Formula, System, Theory, Remark, Result
pristine β-Si3N4(10-10), "C atom (bonded to 2 C and N) of intact adsorbed aniline, adsorbed at an areal density of 0.76/nm²", r²SCAN ΔSCF on r²SCAN+rVV10 geometries, "its lab check passed, but had no case like this; at best metastable, as a reacted form is lower; a bond of the surface opens; less sure, as electrons probably drifted into a level that the hole pulls down", binding energy Eb of the carbon 1s level with respect to the vacuum level of the surface without adsorbates (calibrated to one measured line) 292.96 eV
monoclinic HfO2(001) hydroxylated to 7.6 bridged OH groups/nm², "C atom (in C5HF6O2; bonded to 3 F and C; one of 2 alike) of reacted hexafluoroacetylacetone (enol) (split into C5HF6O2 (on Hf) and H (on O)), adsorbed at an areal density of 0.95/nm²", r²SCAN ΔSCF on r²SCAN+rVV10 geometries, "its lab check passed, but had no case like this; other products may be lower", binding energy Eb of the carbon 1s level with respect to the vacuum level of the surface without adsorbates (calibrated to one measured line) 297.31 eV
4H-SiC slab with a bare (11-20) face, "C atom (bonded to O and 2 C, and to C of the surface; one of 2 alike) of intact adsorbed acetylacetone (enol), adsorbed at an areal density of 0.93/nm²", r²SCAN ΔSCF on r²SCAN+rVV10 geometries, "at best metastable, as a reacted form is lower", binding energy Eb of the carbon 1s level with respect to the vacuum level of the surface without adsorbates (calibrated to one measured line) 291.83 eV; C 1s relative binding energy (substrate line set to zero) 4.03 eV; initial-state contribution to the C 1s core-level shift relative to the substrate peak 3.21 eV; final-state term of ΔEB(C 1s) relative to the substrate peak 0.82 eV
α-quartz SiO2(0001) with 9.7 geminal silanols per nm², "C atom (in C6H20AlN3; bonded to 3 H and N; C-N 1.45 Å) of reacted Al(NMe2)3 (turned into C6H20AlN3 (with H2 from the slab, on O)), coverage 0.70 per nm²", PBEsol ΔSCF on r²SCAN+rVV10 geometries, "its lab check passed, but had no case like this; other products may be lower", binding energy Eb of the carbon 1s level with respect to the vacuum level of the surface without adsorbates (calibrated to one measured line) 291.12 eV
am-InGaZnO4 with a surface OH concentration of 6.9 per nm², "C atom (in C6H16N2Zr; bonded to 3 H and N; one of 2 alike) of the adsorbed product of the step O-H* + O-Zr(NEtMe)3* → (O)2Zr(NEtMe)2* + HNEtMe (earlier: Zr(NEtMe)4 binds at O-H and loses NEtMe as HNEtMe), adsorbed at an areal density of 0.86/nm²", HSE06 ΔSCF on r²SCAN+rVV10 geometries, "its lab check passed, but had no case like this; one small patch, and a learned potential made the glass; the surface is metastable, as it has a lower form; the product may have lower forms", binding energy Eb of the carbon 1s level with respect to the vacuum level of the surface without adsorbates (calibrated to one measured line) 290.26 eV
monoclinic ZrO2(-111) hydroxylated to 4.5 bridged OH groups/nm², "C atom (bonded to H, 2 C and Hf; C-C 1.41 to 1.42 Å, C-Hf 2.53 Å; one of 5 alike) of intact adsorbed HfCp2Cl2, adsorbed at an areal density of 0.75/nm²", r²SCAN ΔSCF on r²SCAN+rVV10 geometries, "its lab check passed, but had no case like this; partly dissociated, with a bond stretched by over 18%; at best metastable, as a reacted form is lower; a bond of the surface opens", binding energy Eb of the carbon 1s level with respect to the vacuum level of the surface without adsorbates (calibrated to one measured line) 289.22 eV
amorphous Ta2O5 with 4.7 OH per nm², "C atom (in C6H16HfN2; bonded to 3 H and N; one of 2 alike) of the adsorbed product of the step O-H* + O-Hf(NEtMe)3* → (O)2Hf(NEtMe)2* + HNEtMe (earlier: Hf(NEtMe)4 binds at O-H and loses NEtMe as HNEtMe), coverage 0.79 per nm²", r²SCAN ΔSCF on r²SCAN+rVV10 geometries, "its lab check passed, but had no case like this; one small patch, and a learned potential made the glass; the surface is metastable, as it has a lower form; the product may have lower forms", binding energy Eb of the carbon 1s level with respect to the vacuum level of the surface without adsorbates (calibrated to one measured line) 290.35 eV
bare Co(0001), "C atom (in C2H5; bonded to 2 H and C, and to 3 Co of the surface; one of 2 alike) of the adsorbed product of the step ZnEt* → Zn* + Et* (earlier: ZnEt2 dissociates at its bond to Et), coverage 1.19 per nm²", RPBE ΔSCF on r²SCAN+rVV10 geometries, "its lab check passed, but had no case like this; the product may have lower forms", BE(C 1s) relative to the Fermi edge with single-line experimental calibration 284.14 eV
uncovered (111) face of iridium, "C atom (bonded to 3 H and O; one of 4 alike) of intact adsorbed Ti(OMe)4, adsorbed at an areal density of 0.98/nm²", r²SCAN ΔSCF on r²SCAN+rVV10 geometries, "its lab check passed, but had no case like this", BE(C 1s) relative to the Fermi edge with single-line experimental calibration 285.95 eV
"hydroxylated α-Al2O3(0001), with 15.3 bridging OH per nm²", "C atom (in a molecule with no bond to the surface; bonded to O and Ru; one of 3 alike) of intact adsorbed tricarbonyl(2,3-dimethylbutadiene)ruthenium, coverage 0.73 per nm²", r²SCAN ΔSCF on r²SCAN+rVV10 geometries, "its lab check passed, but had no case like this", binding energy Eb of the carbon 1s level with respect to the vacuum level of the surface without adsorbates (calibrated to one measured line) 291.76 eV
hydroxyl-terminated hexagonal La2O3(0001) with a surface OH density of 10.0 nm⁻², "C atom (in C5H7O2; bonded to 3 H and C; one of 2 alike) of reacted acetylacetone (enol) (split into C5H7O2 (on La) and H (on O)), adsorbed at an areal density of 0.83/nm²", HSE06 ΔSCF on r²SCAN+rVV10 geometries, "its lab check passed, but had no case like this; one of several forms of this termination; the surface is metastable, as it has a lower form; other products may be lower; a little less sure, as it converged slowly", binding energy Eb of the carbon 1s level with respect to the vacuum level of the surface without adsorbates (calibrated to one measured line) 289.22 eV
uncovered (111) face of copper, "C atom (bonded to H, 2 C and Ir; one of 5 alike) of intact adsorbed (1,3-cyclohexadiene)(methylcyclopentadienyl)iridium, adsorbed at an areal density of 0.67/nm²", PBEsol ΔSCF on r²SCAN+rVV10 geometries, "its lab check passed, but had no case like this; partly dissociated, with a bond stretched by over 18%", BE(C 1s) relative to the Fermi edge with single-line experimental calibration 284.24 eV
"clean, distorted cubic TaN(100) surface", "C atom (bonded to O and W; one of 4 alike) of intact adsorbed W(CO)6, adsorbed at an areal density of 0.65/nm²", r²SCAN ΔSCF on r²SCAN+rVV10 geometries, "its lab check passed, but had no case like this; the thin slab distorts; the surface is metastable, as it has a lower form; a lower magnetic state wasn't used; the slab is probably too thin, so it may be 0.4 eV off", BE(C 1s) relative to the Fermi edge with single-line experimental calibration 286.20 eV
"NiSi(010) (clean surface, Pnma indexing, b = shortest axis)", "C atom (bonded to N and 3 C; one of 2 alike) of intact adsorbed W(NtBu)2(NMe2)2, adsorbed at an areal density of 0.44/nm²", RPBE ΔSCF on r²SCAN+rVV10 geometries, "its lab check passed, but had no case like this; the thin slab distorts; the surface is metastable, as it has a lower form; partly dissociated, with a bond stretched by over 18%", BE(C 1s) relative to the Fermi edge with single-line experimental calibration 286.13 eV
uncovered (111) face of platinum, "C atom (in CH3; bonded to 3 H, and to Pt of the surface) of the adsorbed product of the step OMe* → O* + CH3* (earlier: OMe is adsorbed alone), adsorbed at an areal density of 0.94/nm²", r²SCAN ΔSCF on r²SCAN+rVV10 geometries, the program warned about the relaxation's electronic state; the product may have lower forms, BE(C 1s) relative to the Fermi edge with single-line experimental calibration 282.98 eV
bare Mo(110), "C atom (in C4H12N2Ti; bonded to 3 H and N; C-N 1.44 Å) of the adsorbed product of the step Ti(NMe2)3* → Ti(NMe2)2* + NMe2* (earlier: Ti(NMe2)4 dissociates at its bond to NMe2), coverage 0.89 per nm²", r²SCAN ΔSCF on r²SCAN+rVV10 geometries, "its lab check passed, but had no case like this; the product may have lower forms; the hole is probably overscreened in this small cell", BE(C 1s) relative to the Fermi edge with single-line experimental calibration 285.65 eV
"Ru(0001), with a full layer of H in fcc hollows", "C atom (in a molecule with no bond to the surface; bonded to 3 H and In; one of 3 alike) of intact adsorbed InMe3, coverage 0.99 per nm²", r²SCAN ΔSCF on r²SCAN+rVV10 geometries, "its lab check passed, but had no case like this", BE(C 1s) relative to the Fermi edge with single-line experimental calibration 282.65 eV
Si0.5Ge0.5(100)-(2×1) with the dangling bond of every dimer atom saturated by one Cl, "C atom (in C4H10Al; bonded to 3 H and C; one of 2 alike) of reacted AlEt3 (split into C4H10AlCl (with Cl from the slab, with no bond to the surface) and C2H5 (on Si)), adsorbed at an areal density of 0.82/nm²", HSE06 ΔSCF on r²SCAN+rVV10 geometries, "its lab check passed, but had no case like this; one random arrangement of the alloy; other products may be lower", binding energy Eb of the carbon 1s level with respect to the vacuum level of the surface without adsorbates (calibrated to one measured line) 289.17 eV
pristine β-Ga2O3(010), "C atom (in C3H9Si; bonded to 3 H and Si; one of 3 alike) of reacted SiHMe3 (split into C3H9Si (on O) and H (on Ga)), adsorbed at an areal density of 0.73/nm²", HSE06 ΔSCF on r²SCAN+rVV10 geometries, "its lab check passed, but had no case like this; the surface is metastable, as it has a lower form; other products may be lower", binding energy Eb of the carbon 1s level with respect to the vacuum level of the surface without adsorbates (calibrated to one measured line) 289.79 eV
AlN(10-10) (clean surface), "C atom (bonded to 3 H and C; C-C 1.52 Å) of intact adsorbed SiH3(NiPr2), adsorbed at an areal density of 1.08/nm²", HSE06 ΔSCF on r²SCAN+rVV10 geometries, "its lab check passed, but had no case like this; at best metastable, as a reacted form is lower", binding energy Eb of the carbon 1s level with respect to the vacuum level of the surface without adsorbates (calibrated to one measured line) 290.10 eV
clean (100) surface of germanium with p(2×2) ordering of buckled dimers, "C atom (in CH3O; bonded to 3 H and O) of the adsorbed product of the step MeOH → OMe* + H* (MeOH dissociates at a bond to H), adsorbed at an areal density of 0.78/nm²", PBEsol ΔSCF on r²SCAN+rVV10 geometries, the product may have lower forms, binding energy Eb of the carbon 1s level with respect to the vacuum level of the surface without adsorbates (calibrated to one measured line) 290.51 eV
TiN(100) (clean surface), "C atom (in C9H24N3Zr; bonded to 3 H and N; one of 3 alike) of the adsorbed product of the step Zr(NEtMe)4 → Zr(NEtMe)3* + NEtMe*, adsorbed at an areal density of 0.86/nm²", PBEsol ΔSCF on r²SCAN+rVV10 geometries, "its lab check passed, but had no case like this; the product may have lower forms; the hole is probably overscreened in this small cell", BE(C 1s) relative to the Fermi edge with single-line experimental calibration 286.49 eV
bare W(110), "C atom (in C8H21N2Si; bonded to 2 H, N and C; C-N 1.49 Å, C-C 1.51 Å) of reacted SiH2(NEt2)2 (split into C8H21N2Si (on W) and H (on W)), coverage 0.67 per nm²", RPBE ΔSCF on r²SCAN+rVV10 geometries, "its lab check passed, but had no case like this; other products may be lower", BE(C 1s) relative to the Fermi edge with single-line experimental calibration 285.89 eV
uncovered (111) face of palladium, "C atom (in C6H14NSi; bonded to 3 H and C; one of 4 alike) of reacted SiH3(NiPr2) (split into C6H14NSi (on Pd) and 3 × H (on Pd)), adsorbed at an areal density of 0.95/nm²", RPBE ΔSCF on r²SCAN+rVV10 geometries, "its lab check passed, but had no case like this; other products may be lower; the hole is probably overscreened in this small cell", BE(C 1s) relative to the Fermi edge with single-line experimental calibration 284.59 eV